First-principles data

| Formula | Symmetry | System | Method | Remark | Result |
|---|---|---|---|---|---|
| HfZr2SSe5 | P3m1, no. 156 | Cl dopant on a Se site (site 3 of 5), 1 in 20 | OFR2 | doubtful: it includes the strain energy of another functional's geometry | substitutional energy -0.35 eV |
| Al2PSb | R3m, no. 160 | (11-20) surface, 8.2 Å film | MACE-MPA-0+D3(BJ) (machine-learned potential) | - | E_surf 0.73 J/m^2 |